DFT results

We ran HSE06 on a vacancy on the oxygen sublattice next to a hydrogen interstitial defect in α-quartz silicon(IV) oxide (spin state with total moment 0 μB for defect charge +1 and 1 μB for defect charge 0) (remark: one charge is never the lowest (negative U); one vibration describes it poorly; such values missed their lab check) and found that its Huang-Rhys parameter for charge state +1, from the relaxed geometry of charge state 0 is 81, its effective mode energy in charge state +1, one-dimensional +1/0 configuration coordinate is 33 meV, its effective mode energy in charge state 0, one-dimensional +1/0 configuration coordinate is 18 meV and its luminescence band width at 0 K for capture of a hole by the defect with charge 0 is 0.55 eV.